Computed values

AlHg2AgS4 (100) in I-42m, slab thickness = 5.8 Å | DFT (PBEsol) | electron affinity: 4.27 eV
VSe2H in R3m, isolated sheet, 1L | DFT (r2SCAN) | electron affinity: 4.35 eV
W2S3Se in P21/m, isolated sheet, 2L | DFT (LDA) | electron affinity: 3.93 eV
matlockite-type BaFCl in P4/nmm, (100) surface, 10.9 Å film | hybrid DFT (HSE06) | electron affinity: 0.90 eV